First-principles data

Q: What does r²SCAN give for Fe$_{4}$Rh$_{3}$Sn$_{4}$Ti$_{4}$ (P$\bar{4}$3m)?
A: The computed VBM–CBM gap is 0.0 eV.

Task: estimate the r2SCAN+rVV10 result for PtHf2S5 (Cmcm).
Answer: computed VBM–CBM gap 0.0 eV

Q: What does HSE give for silicon dioxide (Ibam)?
A: The computed VBM–CBM gap is 7.6 eV.
As measured, SiO2 (hexagonal, P3121) has a band gap of 8.9 eV (direct).

Q: What does r2SCAN+rVV10 give for CuGe$_{2}$InP$_{4}$ (Pc)?
A: The computed VBM–CBM gap is 0.8 eV.

Task: estimate the r²SCAN result for Mn$_{2}$Ru$_{3}$Sn (P$\bar{3}$m1).
Answer: computed VBM–CBM gap 0.0 eV

Task: estimate the HSE result for Fe$_{2}$Mn$_{5}$S$_{8}$ (Aea2).
Answer: computed VBM–CBM gap 1.7 eV

Q: What does HSE give for BaO$_{18}$Ru$_{3}$SbSr$_{5}$Ti (R3)?
A: The computed VBM–CBM gap is 1.5 eV.

Task: estimate the HSE06+D3 result for claudetite I (diarsenic trioxide).
Answer: computed VBM–CBM gap 5.0 eV
Experiment gives it a band gap of 4.0 eV (monoclinic).

Task: estimate the LAK result for Rb3Na2SiP3 (Ibam).
Answer: computed VBM–CBM gap 1.4 eV

Q: What does r2SCAN+D4 give for AgGa$_{4}$GeSb$_{3}$ (P$\bar{4}$3m)?
A: The computed VBM–CBM gap is 0.0 eV.

Task: estimate the r²SCAN result for ZrW2B4 (Immm).
Answer: computed VBM–CBM gap 0.0 eV

Q: What does r²SCAN give for CrSi$_{2}$Ti (Pbam)?
A: The computed VBM–CBM gap is 0.0 eV.

Task: estimate the DD-RSH-CAM with spin-orbit coupling result for indium orthovanadate (C2/m).
Answer: computed VBM–CBM gap 3.7 eV

Task: estimate the HSE result for Ge$_{2}$K$_{3}$LiSi$_{2}$ (Pnma).
Answer: computed VBM–CBM gap 1.9 eV

Task: estimate the HSE result for β-Fe$_{2}$O$_{5}$P (I4$_{1}$/amd).
Answer: computed VBM–CBM gap 0.0 eV

Q: What does r²SCAN give for MnNiSi (P$\bar{6}$2m)?
A: The computed VBM–CBM gap is 0.0 eV.

Q: What does r²SCAN give for beryllia (Pnma)?
A: The computed VBM–CBM gap is 7.5 eV.
Experimentally, BeO (P63mc) has a band gap of 10.59 eV (ground-state structure, not zinc-blende; at Γ).

Q: What does r²SCAN give for MoP$_{2}$Ti (Imm2)?
A: The computed VBM–CBM gap is 0.0 eV.

Q: What does r2SCAN+rVV10 give for MoTe$_{3}$ (P$\bar{1}$) (NM calculation)?
A: The computed VBM–CBM gap is 0.0 eV.

Task: estimate the r²SCAN result for CaOZr (P$\bar{3}$m1).
Answer: computed VBM–CBM gap 0.0 eV

Task: estimate the r2SCAN+U result for NiO$_{3}$Pd$_{2}$ (Ama2).
Answer: computed VBM–CBM gap 1.4 eV

Q: What does r²SCAN give for YThFe2B2 (P4mm)?
A: The computed VBM–CBM gap is 0.0 eV.

Q: What does HSE give for Ba$_{2}$H$_{12}$MgN$_{6}$ (R$\bar{3}$)?
A: The computed VBM–CBM gap is 4.1 eV.

Q: What does HSE give for Ga2GeS (I-42d)?
A: The computed VBM–CBM gap is 1.6 eV.